Compound; Space group; Functional; K0 [GPa]
Sr2Ag6AlGa3; P-6m2; DFT-HSE06; 61
Mg2CdZnTe4; I-42m; DFT-PBEsol; 40
Heusler LiPd2Ge; Fm-3m; DFT (LDA); 157
W3NbGeSi7; P4mm; DFT-PBEsol; 215
Cs2CoS2F; P-3m1; DFT-HSE06; 53
Sn2GeSiO8; Cmmm; PET-MAD-S 1.6+D3(BJ) (machine-learned potential); 242
PdCuNiSn2; P3m1; DFT-HSE06; 118
NaSnH; Ama2; PET-OMAD-S (machine-learned potential); 20